Calculations on MnGe13Si17P (Pm) with r²SCAN yield an electron effective mass of 0.67 m_e.

Calculations on hexagonal Ti5Sn3N (P63/mcm, no. 193) with r²SCAN yield an interband imaginary permittivity ε″ at 0.5 eV of 49, an interband imaginary permittivity ε″ at 0.75 eV of 29, an interband imaginary permittivity ε″ at 1 eV of 30, an interband imaginary permittivity ε″ at 1.25 eV of 29, an interband imaginary permittivity ε″ at 1.5 eV of 22 and an interband imaginary permittivity ε″ at 2 eV of 18.

Calculations on YVB4 (Pbam) with r²SCAN yield a real part of the dielectric constant at a wavelength of 633 nm of 6.0 and a dielectric loss factor ε″ at 633 nm wavelength of 17.

With r²SCAN, we obtain for Li7H5O (Cmcm) a distance between the nearest lithium and hydrogen atoms of 1.86 Å and a distance between the nearest lithium and oxygen atoms of 1.86 Å.

Calculations on orthorhombic MnSO4 (manganese sulfate) (Pnma, no. 62) with r2SCAN+U yield an average QTAIM charge of Mn of 1.64 e, an average QTAIM charge of S of 4.10 e and an average QTAIM charge of O of -1.44 e.

Calculations on ZrTaNb (Imma) with r²SCAN yield a shortest Nb–Nb distance of 2.69 Å, a distance between the nearest tantalum and niobium atoms of 2.78 Å and a distance between the nearest zirconium and tantalum atoms of 3.20 Å.

Calculations on monoclinic K3Tl2RhO6 (C2/m, no. 12) with r²SCAN yield an occupation n_3p per K atom of 5.9, a mean energy of the filled potassium 3p states measured from the valence band edge of -13.65 eV, an occupation n_6s per Tl atom of 1.0, a mean energy of the filled thallium 6s states measured from the valence band edge of -5.68 eV, an occupation n_6p per Tl atom of 0.7 and a mean energy of the filled thallium 6p states measured from the valence band edge of -3.77 eV.

Calculations on triclinic K4CoMo4O15 (P-1, no. 2) with HSE yield a computed band gap of 4.19 eV.

With r²SCAN, we obtain for Sn-119 Moessbauer spectrometry of hexagonal Mg3NiRh2Sn3 (P-62m, no. 189) a Sn Mössbauer isomer shift with respect to CaSnO3 or SnO2 of 1.85 mm/s, a QS(Sn) of -1.08 mm/s, a Vzz at the Sn nucleus of 12.9 ×10²¹ V/m² and a tin electric field gradient (EFG) asymmetry parameter of 0.23.

With r²SCAN, we obtain for orthorhombic Hf6MnFe5 (Immm, no. 71) a volume-normalized absorption cross section of a small nanosphere in water (400–700 nm) of 8.8 μm²/μm³ and a volume-normalized absorption cross section of a small nanosphere in water (700–1350 nm) of 3.5 μm²/μm³.

With r²SCAN, we obtain for monoclinic Fe3Ni6Al (P21/m, no. 11) a distance between the nearest nickel and aluminum atoms of 2.43 Å, a shortest Ni–Ni distance of 2.43 Å and a distance between the nearest iron and nickel atoms of 2.46 Å.

With r²SCAN, we obtain for tetragonal Ti2FeCo (P4/mmm, no. 123) a distance between the nearest titanium and iron atoms of 2.57 Å and a distance between the nearest titanium and cobalt atoms of 2.59 Å.

With r2SCAN+rVV10, we obtain for monoclinic Na6I5Br (C2/m, no. 12) a ⟨V_Bader⟩(Na) of 10.1 Å3, a ⟨V_Bader⟩(I) of 54.4 Å3 and a ⟨V_Bader⟩(Br) of 45.8 Å3.

With r2SCAN with spin–orbit coupling, we obtain for orthorhombic RhSbS (Pmn21, no. 31) a valence-band spin-splitting energy of 14 meV, a coefficient α of the SOC-induced valence-band spin splitting of 0.40 eV Å, a spin splitting ΔCB of 0.00 meV and a spin-splitting parameter α of the conduction band of 0.08 eV Å.

Calculations on tetragonal RbKAu4P2 (I-4m2, no. 119) with r2SCAN+rVV10 shifted to the HSE06 gap yield a n(E ⊥ c) at 589 nm of 3.17 and a refractive index along the c axis at 589 nm of 5.09.

Calculations on orthorhombic La5RuIn2 (Pbam, no. 55) with r²SCAN yield an interband imaginary permittivity ε″ at 0.5 eV of 67, an interband imaginary permittivity ε″ at 0.75 eV of 47, an interband imaginary permittivity ε″ at 1 eV of 32, an interband imaginary permittivity ε″ at 1.25 eV of 25, an interband imaginary permittivity ε″ at 1.5 eV of 22 and an interband imaginary permittivity ε″ at 2 eV of 20.

Calculations on orthorhombic ErPtAl (Pnma, no. 62) with r²SCAN yield an occupation n_5d per Er atom of 2.1, an occupied Er 5d band centre relative to EF of -2.99 eV, an occupation n_5d per Pt atom of 9.0, an occupied Pt 5d band centre relative to EF of -4.11 eV, an occupation n_3p per Al atom of 2.3 and an occupied Al 3p band centre relative to EF of -3.28 eV.

Calculations on MnRuAs2 (Pmn21) with r²SCAN yield an intraband plasma frequency of 2.58 eV, a square root of the mean-square Fermi velocity of 2.90 ×10⁵ m/s, a ρλ of 23.7 ×10⁻¹⁶ Ω m², a smallest principal plasma frequency of 2.15 eV, an ωp,max of 2.82 eV and a product of resistivity and electron mean free path along the most favourable axis of 18.9 ×10⁻¹⁶ Ω m².

Calculations on rhombohedral FrCmSe2 (R-3m, no. 166) with r2SCAN+rVV10 yield an average QTAIM charge of Fr of 0.78 e, an average QTAIM charge on Cm of 1.79 e and an average QTAIM charge of Se of -1.28 e.

With HSE, we obtain for tetragonal Cs2SnBr2F4 (I4/mmm, no. 139) a computed band gap of 4.85 eV.

Calculations on trigonal Ba3In2TeO9 (P-3m1, no. 164) with r²SCAN yield an occupation n_5s per Te atom of 0.7, a mean energy of the filled tellurium 5s states measured from the valence band edge of -9.79 eV, an occupation n_5p per Te atom of 1.2, a mean energy of the filled tellurium 5p states measured from the valence band edge of -5.80 eV, an occupation n_2p per O atom of 5.1 and a mean energy of the filled oxygen 2p states measured from the valence band edge of -2.11 eV.

With r2SCAN+rVV10, we obtain for triclinic LiAg2PdBr6 (P1, no. 1) an effective hole mass 9° away from the [1−10] direction of 2.7 m_e, an effective hole mass 16° away from the [11−1] direction of 4.4 m_e and an effective hole mass 15° away from the [111] direction of 7.3 m_e.

With r2SCAN+U, we obtain for tetragonal BaNdCuO2(BO3) (P4bm, no. 100) (remark: 4f levels left out) an E_above_hull of 0.0 meV per atom, a mass density of 6.33 g/cm3 and a non-4f contribution to the total magnetic moment of 0.00 μB per formula unit.

With r²SCAN, we obtain for orthorhombic Ni5AuAl6 (Cmmm, no. 65) a distance between the nearest nickel and aluminum atoms of 2.44 Å and a distance between the nearest gold and aluminum atoms of 2.59 Å.